First-principles data

PBEsol on rescaled r²SCAN geometries run on Cu [Fm-3m], Cl-F pair (Cl on Cu's site and F on Cu's site), 108-site supercell (remark: not checked against measurements; the two sharing one site, which wasn't tried, may be lower; only an order of magnitude, with no vibrational entropy) finished: common logarithm of the equilibrium pair formation constant at 100 °C (pairs over the product of unbound solutes, each normalised per host atom, at infinite dilution) = 9.4, common logarithm of the equilibrium pair formation constant at 400 °C (pairs over the product of unbound solutes, each normalised per host atom, at infinite dilution) = 5.1
RPBE on rescaled r²SCAN geometries run on Al [#225], F-H pair (F off-centre on a vacant Al site and interstitial H), 108-site supercell (remark: not checked against measurements; takes r2SCAN's k-mesh correction, which is too large for this functional; may include binding to the vacancy beside F; the interaction reaches far, so further shells and periodic images may matter; only an order of magnitude, with no vibrational entropy) finished: common logarithm of the equilibrium pair formation constant at 100 °C (pairs over the product of unbound solutes, each normalised per host atom, at infinite dilution) = 5.3, common logarithm of the equilibrium pair formation constant at 400 °C (pairs over the product of unbound solutes, each normalised per host atom, at infinite dilution) = 3.1